First-principles data

compound  symmetry  case  functional  result  measured
GaSbSeTe$_2$  C2/m  on the lattice of ScSbSeTe2  r2SCAN+D3(BJ)  mean nearest-neighbour distance 2.752 Å; ⟨d⟩ from the Ga site to its 6 NNs 2.768 Å  -
Ta$_2$O$_5$  C2/m  +2% biaxial strain in the (100) plane, other dimensions held  rVV10  calculated VBM–CBM gap 3.19 eV  unstrained Ta2O5 (phase not stated): band gap 3.9 eV